formula & symmetry & method & result \\
\hline
Ca-Au-Ga compound CaAu2Ga6 & P4/mmm, no. 123 & r²SCAN & ρ 8.22 g/cm³ \\
lithium zinc hydride Li2ZnH4 & Pnma, no. 62 & r²SCAN & bandgap (r2SCAN, SOC not included) 3.81 eV \\
yttrium platinum telluride Y6PtTe2 & P-62m, no. 189 & r²SCAN+rVV10 & magnetization 0.098 T; electron spin polarisation at ε_F -12 % \\
scandium hafnium sulfide Sc6HfS8 & Fm-3m, no. 225 & r²SCAN & single-crystal elastic constant C11 220 GPa; single-crystal elastic constant C12 32.0 GPa; single-crystal elastic constant C44 42.0 GPa \\
YCu3Ga2 & Cmmm & r²SCAN & ω_p 5.78 eV; rms Fermi velocity ⟨v_F²⟩^(1/2) 7.69 ×10⁵ m/s; ρ_0 × λ 11.8 ×10⁻¹⁶ Ω m²; minimum plasma frequency 5.58 eV; highest plasma frequency ω_p in any direction 5.97 eV; ρλ product along the best axis 11.5 ×10⁻¹⁶ Ω m² \\
cesium thallium calcium chloride CsTlCaCl6 & P312, no. 149 & r²SCAN+rVV10 & energy separation between the two highest valence bands 0.00 eV \\
Rb-Ag-Bi compound Rb5AgBi2 & R-3m, no. 166 & r²SCAN+rVV10 & minimum silver–bismuth bond distance d_min 2.74 Å; minimum rubidium–bismuth bond distance d_min 3.69 Å; minimum rubidium–silver bond distance d_min 3.73 Å; shortest Rb–Rb distance 3.91 Å \\
Zr-Fe-Zn compound Zr6FeZn2 & P-62m, no. 189 & r²SCAN & single-crystal elastic constant C11 156 GPa; single-crystal elastic constant C12 74.6 GPa; single-crystal elastic constant C13 77.5 GPa; single-crystal elastic constant C33 115 GPa; single-crystal elastic constant C44 33.5 GPa \\